First-principles data

Q: What does r²SCAN+rVV10 give for a full inhibitor layer of benzoic acid (bound by PhCOOH + OH* → C7H5O2* + H2O) on amorphous HfO2 with 6.7 OH per nm² (1.19 nm² cell, 5.0 molecules per nm²) (remark: this method missed its lab check on layers' densities and losses; one patch of a glass that a learned potential made)?
A: The average ΔE of reaction per molecule is -0.65 eV.

Q: What does optB88-vdW//r²SCAN+rVV10 give for RuO4 adsorbed on a full inhibitor layer of methanesulfonic acid (bound by MeSO3H → CH3SO3* + ½ H2; 5.6 per nm²) on clean (100)-oriented TiN surface (1.78 nm² supercell) (remark: not checked against measurements; its electronic state is in doubt; the adsorbed precursor is ionized, so this holds only at about one per cell)?
A: The molecular adsorption energy (negative if bound) is -0.75 eV.

Q: What does optB88-vdW//r²SCAN+rVV10 give for the reaction MoOCl4 → MoOCl4* (with its Mo=O added across a bond of the surface's Si, which opens) on amorphous SiO2 with 4.1 F per nm² (1.45 nm² cell) (remark: r2SCAN+rVV10 missed its lab check on barriers; a higher saddle may lie on the way; one patch of a glass that a learned potential made; the slab has a lower form)?
A: The activation barrier relative to the adsorbed state is 1.38 eV and the ETS − E(separated reactants) is 0.52 eV.

Task: estimate the r²SCAN+rVV10 result for the reaction Hf(NMe2)4 → C8H23HfN4* + H* (by C-H scission, on the surface's metal atoms; Hf(NMe2)4 = tetrakis(dimethylamido)hafnium) at a full inhibitor layer of aniline (bound by aniline → C6H6N* + ½ H2; 3.5 per nm²) on W(110)-(2×1)-O (0.5 ML, threefold hollow sites) (1.70 nm² supercell).
Answer: Bader charge on the reacting W atom in the transition state 0.46 e, Bader charge on the reacting C atom in the transition state 0.60 e and Bader charge on the reacting H atom in the transition state -0.27 e